Computed values

At the r²SCAN level, tungsten aluminium boride MAB phase shows a volume of 11.5 Å³ per atom.

According to r²SCAN, LiCuTa2O6 (R-3) (2 + 2 superlattice) has a volume of 10.8 Å³ per atom.

At the PET-OMat-S (machine-learned potential) level, AlIn2GaN4 (Cm) (1 + 1 superlattice) shows a volume of 13.5 Å³ per atom.

According to GGA-PBE, RhCoFe$_2$N (P4/mmm, No. 123) (SL with (m, n) = (1, 1)) has a volume of 11.2 Å³ per atom.

According to SevenNet-l3i5 (machine-learned potential), Sn4TeSSe2 (P4/mmm) (3 + 3 superlattice) has a volume of 28.3 Å³ per atom.

According to PET-OMat-S (machine-learned potential), ordered Pt$_3$Sb$_{0.5}$As$_{0.5}$ (P4/nmm, No. 129) (SL with (m, n) = (2, 2)) has a volume of 16.7 Å³ per atom.

At the PET-MAD-S 1.6 (machine-learned potential) level, TiHfSiGe (Pm, No. 6) shows a volume of 16.5 Å³ per atom.

According to PET-OMat-S (machine-learned potential), LaPtSi (I41md) has a volume of 22.4 Å³ per atom.